Computed values

compound	space group	method	result
Zn3Pd2Ca	Cmcm	DFT-r2SCAN	mean Bader basin volume (Ca) 15.0 Å³; mean Bader basin volume (Pd) 21.5 Å³; mean Bader basin volume (Zn) 16.7 Å³
RuFeV6	Cmmm	DFT-r2SCAN	mean Bader basin volume (V) 11.3 Å³; mean Bader basin volume (Fe) 15.0 Å³; mean Bader basin volume (Ru) 19.3 Å³